crystal	case	functional	remark	result
SiO₂/Si(110) interface	Si dangling bond (backed by three Si, a centre of the Pb family) with added H near the interface, 0.8 Å on the silicon side of interface no. 2	DFT (r2SCAN)	one site in one model; a lower structure may be missing; the same calculation in HSE06 missed its lab check	hydrogen binding energy (positive when bound, relative to the free atom) for a charge-conserving reaction at q = 0 3.37 eV; H detachment energy to a free atom (electron chemical potential at the Si valence band top, positive if bound) 3.37 eV; binding energy Eb with respect to a free H atom (EF at Si mid-gap, Eb > 0 if bound) 3.37 eV; hydrogen binding energy referenced to the free atom for a Fermi level at the silicon conduction band edge (positive when bound) 3.37 eV
Ge on Ga's site with added H near the interface of amorphous SiO2 on amorphous InGaZnO4 (model 2)	4.1 Å into the amorphous InGaZnO4 from interface 1	hybrid DFT (HSE06)	one site in one model; not checked against measurements	dissociation energy for release of a free H atom, EF = E_VBM of a-InGaZnO₄ 5.20 eV; binding energy with respect to atomic H (positive = exothermic binding) at EF = EV + Eg/2 of amorphous InGaZnO₄ 3.88 eV; binding energy of H relative to a free H atom (positive if bound), Fermi level at the CBM of amorphous InGaZnO₄ 2.57 eV
regular Si-Si bond with added H near the interface of Si4O5N2 on Si(001)	1.0 Å on the silicon side of interface no. 1	DFT (r2SCAN)	one site in one model; the defect moves or rebonds away from this site; not checked against measurements	hydrogen binding energy (positive when bound, relative to the free atom) for a charge-conserving reaction at q = 0 1.61 eV; hydrogen binding energy referenced to the free atom for a Fermi level at the silicon conduction band edge (positive when bound) 1.61 eV
H-decorated N_Si near the (001) Si–Al₂O₃ interface	3.5 Å below the upper Al₂O₃/Si(001) interface (interface 1), in the Si	hybrid DFT (HSE06)	one site in one model; not checked against measurements	hydrogen binding energy (positive when bound, relative to the free atom) for a charge-conserving reaction at q = -1 2.27 eV
V_O with added H near the a-HfO₂/a-In₃GaZn₂O₈ interface	1.2 Å deep in a-In₃GaZn₂O₈, measured from interface 1	HISS	one site in one model; the defect moves or rebonds away from this site; a lower structure may be missing; the passivant doesn't stay bonded at the defect; a nearby site is lower; a lower state of another sort isn't counted; includes a wider rearrangement of the stack; its depth differs with its charge; not checked against measurements	dissociation energy for release of a free H atom, EF = E_VBM of a-In₃GaZn₂O₈ 3.53 eV
Si-for-In substitution with H introduced near the bixbyite In₂O₃(001)/amorphous Al₂O₃ heterointerface	3.7 Å from interface 1, on the bixbyite In₂O₃ side	HISS	one site in one model; not checked against measurements	binding energy EB of H (free-atom reference, εF = E_VBM of cubic bixbyite In₂O₃, positive for exothermic binding) 5.94 eV; H binding energy Eb (free-atom reference, positive if bound, EF at bixbyite In₂O₃ midgap) 4.17 eV; binding energy with respect to free atomic hydrogen for a Fermi level at the conduction-band edge of bixbyite-type In₂O₃ (positive means favourable) 2.40 eV
V_O with added H near the a-HfO₂/a-In₂O₃ interface	1.0 Å deep in a-HfO₂, measured from interface 1	HISS	one site in one model; a lower structure may be missing; the passivant doesn't stay bonded at the defect; a nearby site is lower; a lower state of another sort isn't counted; its depth differs with its charge; not checked against measurements	dissociation energy for release of a free H atom, EF = E_VBM of a-In₂O₃ 6.00 eV; binding energy with respect to atomic H (positive = exothermic binding) at EF = EV + Eg/2 of amorphous In₂O₃ 4.52 eV; binding energy of H relative to a free H atom (positive if bound), Fermi level at the CBM of amorphous In₂O₃ 3.04 eV
V_O with added H near the a-HfO₂/a-SiO₂ interface	0.3 Å deep in a-HfO₂, measured from interface 1	DFT (r2SCAN)	one site in one model; a lower structure may be missing; the passivant doesn't stay bonded at the defect; includes a wider rearrangement of the stack; not checked against measurements	hydrogen binding energy (positive when bound, relative to the free atom) for a charge-conserving reaction at q = +2 -0.39 eV; dissociation energy for release of a free H atom, EF = E_VBM of a-HfO₂ 4.29 eV
V_In with added H near the a-Al₂O₃/a-In₃GaZn₂O₈ interface	2.3 Å deep in a-In₃GaZn₂O₈, measured from interface 1	DFT (r2SCAN)	one site in one model; not checked against measurements	hydrogen binding energy (positive when bound, relative to the free atom) for a charge-conserving reaction at q = 0 4.82 eV; binding energy with respect to atomic H (positive = exothermic binding) at EF = EV + Eg/2 of amorphous In₃GaZn₂O₈ 4.82 eV
Se vacancy with added H near the interface of amorphous HfO2 on monolayer WSe2	d = 1.6 Å from interface 1 into ML WSe₂	HISS	one site in one model; not checked against measurements	hydrogen binding energy (positive when bound, relative to the free atom) for a charge-conserving reaction at q = 0 2.68 eV; hydrogen binding energy (positive when bound, relative to the free atom) for a charge-conserving reaction at q = -1 2.55 eV; hydrogen binding energy (positive when bound, relative to the free atom) for a charge-conserving reaction at q = -2 2.63 eV; binding energy (positive if bound) relative to a free H atom (Fermi level at mid-gap of monolayer WSe2) 2.68 eV; binding energy (positive if bound) relative to a free H atom (Fermi level at the CBM of monolayer WSe2) 2.63 eV
V_O with added H near the a-HfO₂/a-InGa₃Zn₂O₈ interface	2.5 Å deep in a-InGa₃Zn₂O₈, measured from interface 1	hybrid DFT (HSE06)	one site in one model; includes a wider rearrangement of the stack; a lower structure may be missing; the passivant doesn't stay bonded at the defect; not checked against measurements	dissociation energy for release of a free H atom, EF = E_VBM of a-InGa₃Zn₂O₈ 5.98 eV; binding energy with respect to atomic H (positive = exothermic binding) at EF = EV + Eg/2 of amorphous InGa₃Zn₂O₈ 4.55 eV
C dangling bond (backed by three Si, a C adatom over a second-layer C) with added H near the interface of SiO2 on the polar faces of 4H-SiC	0.4 Å into the amorphous SiO₂ from interface 1, the Si face (0001) of 4H-SiC against SiO₂	hybrid DFT (HSE06)	one site in one model; a lower structure may be missing; the defect moves or rebonds away from this site; this method missed its lab check	H binding energy Eb (vs. free atom, positive = bound, EF at the 4H-SiC VBM) 3.21 eV